DFT results

Compound, Symmetry, Case, Functional, Remark, Result, expt.
MnPt₂PdCo₂, No. 99, -, r2SCAN+rVV10, doubtful; without LO-TO splitting, highest-frequency Γ mode without LO–TO splitting 267 1/cm, -
Sn₆Se₅, No. 12, on the lattice of Pb6Se5, DFT (PBEsol), -, computed energy gap 0.00 eV, -
rock-salt HfN, Fm-3m, -, DFT (r2SCAN), without LO-TO splitting, highest-frequency Γ mode without LO–TO splitting 500 1/cm, -
Ta6WMo, I4/mmm, +1% biaxial strain in the (110) plane, DFT (PBEsol), -, "density of states within about 0.2 eV of the Fermi energy 1.074 states/eV per atom; energy difference ΔE with respect to the unstrained lattice 3.435 meV atom⁻¹; average in-plane normal stress (+ tensile, − compressive) 2.922 GPa", -
PtAgF₆, No. 148, -, DFT (LDA), -, computed energy gap 0.00 eV, -
C₁₆H₁₂Te₂, No. 4, -, r2SCAN+D3(BJ)-ATM, -, computed direct band gap 2.210 eV, -
CsCl-type BaO, -, -, AK13, -, computed direct band gap 2.642 eV, "BaO (NaCl type, Fm-3m): smallest direct gap = 3.98 eV (single crystal, 2 K, direct gap at X point)"
Sc₄Mn₂Fe₂Si₃Ge, No. 6, +1.5% biaxial strain in the (010) plane, PBEsol+DMFT, -, largest screened d-shell local moment in the paramagnetic phase 2.858 Bohr magnetons; largest instantaneous d-shell magnetic moment 3.206 Bohr magnetons, -
RbK4CuBi2, R-3m, -, DFT (PBEsol), -, harmonic mean of the directional hole effective masses 0.692 mₑ; Hill-averaged shear modulus GH 4.55 GPa; VRH-averaged elastic modulus E 12.40 GPa; elastic stiffness constant C11 29.88 GPa; elastic stiffness constant C12 11.28 GPa, -
Al2GaP3, Immm, -, r2SCAN-L, doubtful: it includes the strain energy of another functional's geometry, ΔHf -0.24 eV atom⁻¹, -
Pd₄In₃Sn₂Sb, No. 156, -, OFR2, -, density of states within about 0.2 eV of the Fermi energy 0.337 states/eV per atom, -
MgCd₂ZnSe₄, No. 1, -, SCAN, -, harmonic mean of the directional hole effective masses 0.362 mₑ, -
Li₂Al₂GeO₆, No. 12, -, HSE06+BSE, -, exciton binding energy (lowest direct state) 1.072 eV; lowest optically allowed excitonic transition energy 6.027 eV; index of refraction n at a wavelength of 589 nm accounting for electron-hole attraction 1.787, -
RePtS₂Se₂, No. 6, -, r2SCAN+D3(BJ), doubtful: it includes the strain energy of another functional's geometry, ΔHf -0.29 eV atom⁻¹, -
Mn₄Pt₂CuAg, No. 21, +1% biaxial strain in the (001) plane, PET-OMat-S (machine-learned potential), -, "energy difference ΔE with respect to the unstrained lattice 2.063 meV atom⁻¹; average in-plane normal stress (+ tensile, − compressive) 2.236 GPa", -
Ga₃AlTeSe₃, No. 156, -, HSE06+D3, -, V/N 26.6 Å^3/atom, -
TiZrTaSe₆, No. 156, -, optB88-vdW, doubtful: it includes the strain energy of another functional's geometry, ΔHf -1.10 eV atom⁻¹, -
PbCd3S4, Pm, +1.5% biaxial strain in the (001) plane, DFT (PBEsol), -, V/N 26.7 Å^3/atom, -
ScHf₂TiC₄, No. 10, -, DFT (r2SCAN), -, ΔHf -0.93 eV atom⁻¹, -
NiPtAg₄Cu₁₀, No. 6, +1.5% uniaxial strain along [001], EAM (force field), -, energy difference ΔE with respect to the unstrained lattice 1.433 meV atom⁻¹; uniaxial normal stress (compression negative) 2.265 GPa, -
Mn₅Al₆, No. 71, -, hybrid DFT (HSE06), -, magnetic moment 1.66 μB per atom, -
Y₂InGa₂P₅, No. 107, -, MACE-MPA-0 (machine-learned potential), -, ΔHf -0.59 eV atom⁻¹, -
IrAu₅, No. 12, -, DFT (PBEsol), -, V/N 16.5 Å^3/atom, -
TeAsCl, P3m1, -, r2SCAN+D3(BJ), -, Hill-averaged shear modulus GH 19.76 GPa; VRH-averaged elastic modulus E 49.11 GPa; elastic stiffness constant C11 84.17 GPa; elastic stiffness constant C12 20.07 GPa; elastic stiffness constant C13 16.01 GPa, -